N vacancy near the Si3N4/GaN interface, polar faces of GaN, depth 1.2 Å in a-Si3N4 from interface 1 with the Ga face (0001) of GaN, site with 1 Ga and 2 Si neighbours
functional: r2SCAN
remark: one site in one model; one charge is only metastable; the glass itself may hold the carrier; the same calculation in HSE06 missed its lab check
E_t − E_v (+3/+2), GaN: 0.50 eV
E_t − E_v (+3/+1), GaN: 0.25 eV
E_t − E_v (+2/+1), GaN: -0.01 eV

near-interface interstitial H atom in the pseudomorphic Al0.25Ga0.75N-on-GaN(0001) stack, 0.1 Å into the Al0.25Ga0.75N from interface 2, the N face, (000-1), of GaN against Al0.25Ga0.75N, bonded to 1 Ga + 1 N at charge +1, bonded to 1 Al + 2 Ga at charge -1
functional: TASK
remark: one site in one model; its depth differs with its charge; the same calculation in HSE06 missed its lab check
E_t − E_v (+1/-1), GaN: 2.31 eV

O vacancy near the SiO2/GaN interface, polar faces of GaN, amorphous SiO2 on GaN(0001) (Ga face), interface no. 1, 4.4 Å from the interface into the SiO2, site with 2 Si nearest neighbours
functional: HSE06
remark: one site in one model; one charge is only metastable; the defect moves or rebonds away from this site; a nearby site is lower; a lower state of another sort isn't counted; not converged with the cell's size; this method missed its lab check
E_t − E_v (+2/+1), GaN: 6.12 eV
E_CBM(GaN) − ε(+2/+1): -2.91 eV
+2/+1 CTL referenced to the VBM of amorphous SiO2: 7.18 eV
E_C − E_t (+2/+1, a-SiO2): 0.29 eV

near-interfacial nitrogen vacancy in the Al2O3/GaN(0001) system, 4.1 Å into GaN from interface 1, Ga-face GaN (0001) / Al2O3, 4-fold Ga coordination
functional: HSE06
remark: one site in one model; a metastable level; this method missed its lab check
E_t − E_v (+3/+2), GaN: 0.52 eV
E_CBM(GaN) − ε(+3/+2): 2.69 eV
+3/+2 CTL referenced to the VBM of amorphous Al2O3: 0.91 eV
E_C − E_t (+3/+2, a-Al2O3): 4.53 eV
E_t − E_v (+2/+1), GaN: 0.45 eV
E_CBM(GaN) − ε(+2/+1): 2.76 eV

threefold-coordinated Ga atom with one dangling bond and three N neighbours, near the interface between HfO2 and GaN(0001), at a depth of 0.7 Å in GaN, measured from interface 1 between its Ga face (0001) and HfO2
functional: HSE06
remark: one site in one model; one charge is only metastable; this method failed its lab check on Si and SiC
E_t − E_v (0/-1), GaN: 3.30 eV
E_CBM(GaN) − ε(0/-1): -0.08 eV
0/-1 CTL referenced to the VBM of amorphous HfO2: 4.35 eV
E_C − E_t (0/-1, a-HfO2): 1.20 eV

interface-adjacent H interstitial in the Al2SiO5/GaN(0001) heterostructure, 5.1 Å into the GaN from interface 2, the N face, (000-1), of GaN against Al2SiO5, bonded to 1 Ga + 1 N at charge +1, bonded to 3 Ga at charge -1
functional: r2SCAN
remark: one site in one model; a metastable level in HSE06; the same calculation in HSE06 missed its lab check
E_t − E_v (0/-1), GaN: 1.37 eV